Calculated properties

1. HgSO4 [Pmn21]: PBEsol calculated lowest direct bandgap 1.942 eV
2. ordered Hf0.5Zr0.5O2 [Cmmm]: HSE06@PBE calculated lowest direct bandgap 5.644 eV
3. HgSiNP [P3m1]: HSE06 calculated lowest direct bandgap 0.770 eV
4. Li2HfO3 [C2/m], +1% biaxial strain in the (001) plane: GW (G0W0 from PBEsol) calculated lowest direct bandgap 6.774 eV
5. Al3P2As [C222]: HSE06@PBE calculated lowest direct bandgap 2.174 eV
6. Al3In2NP4 [Cm]: SCAN calculated lowest direct bandgap 1.132 eV
7. AlInS3 [P63/mmc]: PBE calculated lowest direct bandgap 0.994 eV
8. Li2NbSbO6 [R3], on the lattice of Li2NbBiO6: r2SCAN calculated lowest direct bandgap 3.291 eV
9. HfGeO4 [I-4m2], at the lattice parameters of HfSiO4: HSE06@PBE calculated lowest direct bandgap 6.380 eV
10. ordered ZnS0.5Se0.5 [P3m1], biaxial ε∥ = +2%, (0001) plane: rVV10 calculated lowest direct bandgap 1.166 eV
11. Ti2ScKO6 [Pmm2]: r2SCAN calculated lowest direct bandgap 3.764 eV
12. TiO2-II [Pbcn]: PBE0 calculated lowest direct bandgap 5.031 eV; vs lab value: TiO2 (anatase, I41/amd): smallest direct gap 3.5 eV